HSE06 hybrid DFT predicts that the (110) face of Ba₃O₂ (space group #109) (8.2-Å-thick slab) (remark: doubtful: it includes the strain energy of another functional's geometry) has a surface energy of 0.2 J/m2. GGA-PBEsol predicts that the (010) face of TaNb₂ (space group #65) (20.8-Å-thick slab) has a work function of 4.7 eV. GGA-PBEsol predicts that ordered In₀.₄Al₀.₆Sb (space group #44) has a volume of 31 Å³/atom. HSE06 hybrid DFT predicts that the (100) face of BaAg₃In (space group #107) (10.0-Å-thick slab) (remark: doubtful: it includes the strain energy of another functional's geometry) has a surface energy of 0.6 J/m2. DD-RSH-CAM gives Ca2SnGeSe4 (space group P2/m) a calculated widest gap near the Fermi level of 1.617 eV and a calculated gap between filled and empty levels of 1.617 eV. SevenNet-0+D3(BJ) (machine-learned potential) gives RbCO₂ (space group #55) a formation energy of -1.7 eV/atom. PET-OMat-S (machine-learned potential) predicts that CaB₂C₂ (space group #140) has a bulk modulus of 128 GPa. r2SCAN meta-GGA predicts that S substituting for O in Zr3Al2O (space group P4132) (1 in 4) has a density of states within about 0.4 eV of the Fermi level of 0.465 states/eV per atom. vdW-DF2 predicts that Pt on the Li site in RbLiCrO₄ (space group #173) (1 out of 6) (remark: doubtful: it includes the strain energy of another functional's geometry) has a substitution energy of 5.4 eV. HSE06 hybrid DFT predicts that the (10-10) surface of HfAu2Al (space group P63/mmc) (11.4 Å film) has a calculated band gap of 0.0 eV. mBEEF predicts that Ag on the Pd site in BaPd₂Al₃ (space group #63) (1 out of 8) has a density of states within about 0.4 eV of the Fermi level of 0.412 states/eV per atom. r2SCAN meta-GGA predicts that a neutral missing Au atom in AuCuSi (space group #216) (simulation box of 24 atoms) (remark: doubtful: the cell's symmetry or starting geometry may have kept it from a lower structure) has a mean outward shift of the defect site's first shell of neighbours of -0.657 Å and a largest shift of a host atom of 0.657 Å.